DFT results

## BaSrNiWO<sub>6</sub> (F-43m, No. 216), wavelength: 589
HSE06 with independent particles, at long wavelengths results
zero-frequency refractive index n(0) from HSE06 bands in the IPA: 2.11
zero-frequency IPA birefringence from the HSE06 band structure: 0.000

## TbP<sub>5</sub> (P2<sub>1</sub>/m, No. 11)
HSE06 results
remark: 4f levels left out
calculated bandgap: 0.6 eV

## ζ-Ti<sub>4</sub>N<sub>3</sub>, helium interstitial defect
OFR2 results
interstitial helium binding energy: -2.54 eV
lattice volume expansion due to a single helium interstitial: 3.6 Å3
change in the cell's net magnetic moment due to a single helium interstitial: 0.00 μ_B

## Nb<sub>2</sub>Mo(110) (I4/mmm, No. 139)
r²SCAN results
remark: on (110), with the saddle 0.48 eV below the gas
r2SCAN activation energy for H<sub>2</sub>O dissociation from the gas phase: 0.00 eV

## Sr<sub>8</sub>Y<sub>3</sub>Cu<sub>8</sub>GaNb<sub>4</sub>O<sub>32</sub> (Imm2, No. 44)
r2SCAN+U results
net magnetization: 0.0 μB per atom

## LiHf<sub>2</sub>Al<sub>3</sub> (R-3m, No. 166)
r²SCAN results
remark: the magnetic order is undecided
maximum local moment m<sub>max</sub>: 0.36 μ_B
μ_0M_s: 0.00 T
Fermi-level spin polarization magnitude: 0.00 %
energy of the lowest non-ferromagnetic order relative to the ferromagnetic state: -1 meV per magnetic atom

## Tl<sub>24</sub>Zn<sub>7</sub>SnCl<sub>40</sub>(112) (I-4m2, No. 119)
r²SCAN results
remark: perhaps lowered by a distortion
surface energy σ: 0.1 J m⁻²

## KAu2Sn (Pnma), (011) surface
r²SCAN results
surface energy σ: 0.4 J m⁻²

## Rb16MgFe15F48 (Fmmm)
r2SCAN+U results
net magnetization: 0.1 μB per atom

## PuIr3B2 (P6/mmm)
r²SCAN results
calculated bandgap: 0.0 eV

## Na<sub>2</sub>O<sub>2</sub>·8H<sub>2</sub>O (C2/c, No. 15)
r²SCAN results
bulk elastic modulus: 28 GPa

## KV<sub>3</sub>O<sub>7</sub> (Pmmn, No. 59)
r²SCAN results
cell volume per atom: 15 Å3/atom

## KMo<sub>3</sub>Se<sub>3</sub> (P6<sub>3</sub>/m, No. 176)
r²SCAN results
mass density: 5.70 g cm⁻³
decomposition energy (negative if stable): -113 meV atom⁻¹
cohesive energy: 4.46 eV atom⁻¹

## AgPb<sub>15</sub>Te<sub>24</sub> (P1, No. 1)
r2SCAN+rVV10 results
ΔE<sub>f</sub>: -0.3 eV atom⁻¹

## jeppeite (K<sub>2</sub>Ti<sub>6</sub>O<sub>13</sub>) (C2/m, No. 12)
G0W0@r2SCAN, before the exciton results
calculated QP gap E<sub>g</sub> (G₀W₀, no e–h interaction): 4.77 eV

## Ag<sub>2</sub>CdSiTe<sub>4</sub> (Pc, No. 7)
HSE06 results
net magnetization: 0.0 μB per atom

## Ga<sub>2</sub>MoO<sub>6</sub> (P4<sub>2</sub>/mnm, No. 136)
DD-r2SCANH with spin-orbit coupling results
difference between the lowest direct and fundamental band gaps (E<sub>dir</sub> − E<sub>g</sub>) in DD-r2SCANH: 0.00 eV

## B2 LuZn(211) (Pm-3m, No. 221)
r²SCAN results
surface energy σ: 1.4 J m⁻²

## DyBiTe<sub>3</sub> (R3m, No. 160)
HSE06+D3 results
remark: 4f moments left out
net magnetization: 0.0 μB per atom

## La<sub>2</sub>Ir<sub>2</sub>Si (C2/c, No. 15)
r²SCAN results
bulk elastic modulus: 110 GPa

## Y<sub>2</sub>MgBe<sub>2</sub>Si<sub>2</sub>O<sub>10</sub> (P2<sub>1</sub>/c, No. 14)
r²SCAN results
bulk elastic modulus: 161 GPa

## Mg2IrAl (P63/mmc)
r²SCAN results
cell volume per atom: 17 Å3/atom

## Zr<sub>2</sub>V<sub>6</sub>Sb<sub>9</sub> (P4/nmm, No. 129)
r²SCAN results
ΔE<sub>f</sub>: -0.3 eV atom⁻¹

## Zr2Cu2Si3 (P4/nmm), (113) surface
r²SCAN results
surface energy σ: 1.8 J m⁻²